Simulation summary

Calculations on bct elemental tin (100) [I4/mmm] (9.9-Å-thick slab) with PBEsol yield a density of states within about 0.4 eV of the Fermi level of 0.563 states/eV per atom. Calculations on a neutral Mo vacancy (next to 2 S, 2 Se and 2 Te) in Mo4S3Se2Te3 [Cm] (24-atom cell, from the pure elements) with rev-vdW-DF2 yield a defect formation energy of 4.38 eV. Calculations on a Pd substitutional on Pt (Pd<sub>Pt</sub>) in Ru<sub>3</sub>Pt<sub>2</sub> [I4/mmm] (doped with 25% palladium and biaxially strained by -0.8% in the (001) plane) with PBE yield a density of states within about 0.4 eV of the Fermi level of 1.130 states/eV per atom. With LDA, we obtain for Zn2CdF2Br4 [I4/mmm] a calculated band gap of 1.47 eV. Calculations on the (100) facet of titanium monoaluminide (TiAl) [P4/nmm] (5.6-Å-thick slab) with r2SCAN yield a surface energy of 1.63 J/m². Calculations on a free-standing 2D crystal of ordered Sn<sub>0.5</sub>Ge<sub>0.5</sub>Bi<sub>2</sub>Te<sub>4</sub> [Cm] (2L) with PBEsol+D3(BJ) (remark: doubtful) yield a work function of 5.11 eV. Calculations on a neutral H interstitial in VF2 [P42/mnm] (under +0.5% of biaxial strain in the (001) plane, 24-atom cell, F-rich) with PBEsol yield a defect formation energy of 0.85 eV. Experimentally, Al2O3 (phase not stated) has an electron affinity of 1 eV. With PBE, we obtain for theta-aluminium oxide (100) (5.8-Å-thick slab) an electron affinity of 2.78 eV.